Computed values

HSE06 ΔSCF on r2SCAN geometries predicts that an In atom (with a share of the trapped electrons; neighbours O at 2.09, 2.15, 2.29 and 2.33 Å; nearest metal In at 2.67 Å; 3.69 Å from the defect) at interstitial H (charge -1; as a hydroxyl; nearest metals Ga at 2.4 Å, Zn at 2.4 Å, In at 2.5 Å, In at 2.8 Å and Ga at 3.3 Å) in a-InGaZnO4 (cooling rate 3 K/ps) (remark: not checked against measurements; a learned potential made the glass; it may ionize in a larger cell; metals trap two of the electrons, and in HSE06 such forms are almost never as stable as charge +1; includes a lasting rearrangement of the glass; without the cell's charged background, about 0.2 eV higher per unit of positive charge) has an In 3d core-level binding energy shift relative to the In average in the defect-free film of -0.71 eV.

harmonic transition-state theory on r2SCAN+rVV10//rev-vdW-DF2 gives the reaction Ni(CH2CHCH2)(Cp)* → Ni(Cp)* + CH2CHCH2* on Si-terminated NiSi2(111) precovered with 5.2 I per nm² (supercell area of 1.15 nm²) (remark: the same calculation in rev-vdW-DF2 missed its lab check on clean surfaces' barriers; any barrier to entering the layer is left out; may be too fast, as any rise to the separated fragments isn't counted) a log10 of the probability of reaction per impinging gas molecule at 300 °C, provided the layer does not block it of 0.0.

PBEsol ΔSCF on HSE06 geometries predicts that an O atom (bonded to 2 Si at 1.61 to 1.62 Å with an angle of 156°; 4.1 Å from the defect's centre; 0.3 Å into the amorphous SiO2 from the interface) at a Si vacancy with added 3 H (charge +1; 3.3 Å into the Si from the interface) in a stack of SiO2/Si(001) stack (structure 3) (remark: atoms' shifts narrowly missed their lab check; one small model of the interface; a final state kept from drawing electrons into an empty level) has an O 1s core-level shift with respect to the mean binding energy in the interior of a-SiO2 without the defect of -0.78 eV, an initial-state part of ΔE_B(O 1s) w.r.t. the mean E_B of interior sites in amorphous SiO2 with the defect absent of 0.10 eV and a final-state contribution to the O 1s core-level shift relative to the mean line inside defect-free amorphous SiO2 of -0.88 eV.

PBEsol on rescaled r2SCAN geometries predicts that a free-standing (0001) nanofilm (thickness 2.06 nm) of Pd2Al3 (No. 164) (20 atomic layers thick, terminated on each side by Al 1.02 Å above the next Pd plane before relaxation, current in the [11-20] direction at 300 K) (remark: not checked against measurements) has a ballistic conductance normalised to width of 14.0 G₀/nm, a Sharvin conductance per unit area of 0.525 ×10¹⁵ S/m², a bulk-normalized ballistic conductance per area of 0.941 and a ratio of electrical conductivity to that of the bulk for a common constant relaxation time of 0.963.